{"formula": "Mo₂C (molybdenum hemicarbide)", "sg": "Pbcn, no. 60", "case": "Fᵢ migration, highest-lying saddle-point configuration for fluorine migration in the [001] direction, with 5 Mo and 2 C beside the migrating atom", "xc": "DFT-r2SCAN", "nearest F–Mo separation [Å]": 2.08, "nearest F–C separation [Å]": 2.44, "separation of the fluorine atom from the closest ideal F-neighboring molybdenum lattice site [Å]": 1.70, "site-to-site distance d for the F jump [Å]": 1.72}